First-principles data

crystal	symmetry	case	method	remark	log10 of the vacancy concentration per host atom required to trap 50% of the S at 100 °C	log10 of the vacancy concentration per host atom required to trap 50% of the S at 400 °C	log10 of the vacancy concentration per host atom required to trap 50% of the S at 800 °C
Ni	Fm-3m	S trapped at a vacancy, ferromagnetic	r2SCAN on rescaled RPBE geometries	not checked against measurements; this functional tends to overestimate metals' moments	-48.6	-28.0	-18.5
orthorhombic titanium disilicide (TiSi2)	Cmcm	V_Si–S complex, the lowest of the inequivalent Si sites	PBEsol on rescaled r2SCAN geometries	not checked against measurements; includes the vacancy's move to another kind of site	-65.9	-36.7	-23.2